## weberite Na₂NiCrF₇, (010) surface, half a layer of NaNiF termination above 2 F
r²SCAN+U results
theoretical gap at face: 2.65 eV

## ZrO1.5S0.5 in P21/c, random alloy
HSE results
remark: The cell didn't keep the structure that is given, since its atoms moved up to 1.5 Å from their sites, so its values are those of a distorted form
theoretical band gap: 2.9 eV

## tetragonal KAgO in I4/mmm, Cd(Ag), in the growth limit that most favours this defect
r²SCAN with HSE06 band edges results
formation energy with Fermi level in mid gap: 1.09 eV

## monoclinic La₂Si₂O₇ in C2/m, (010) surface, La termination above 2 O, from the bulk band edges
r²SCAN results
ionization potential: 5.0 eV

## ilmenite-type MgSnO₃, (0001) surface, Mg termination above 3 O, from the bulk band edges
HSE results
electron affinity: 2.4 eV

## monoclinic CaInI₄ in C2/m
r²SCAN+rVV10 results
nearest neighbours (Ca–I): 3.10 Å
nearest neighbours (In–I): 3.12 Å

## hexagonal ScCo₃Si₂ in P6/mmm, (112̄1) surface, half a layer of Co termination above ScCo₂Si₂
r²SCAN results
outer atoms move out from slab middle (Co): -0.49 Å

## Li2HfO3 in C2/c, interstitial H, in the growth that favours it most
r²SCAN with HSE06 band edges results
formation energy with Fermi level in mid gap: 0.92 eV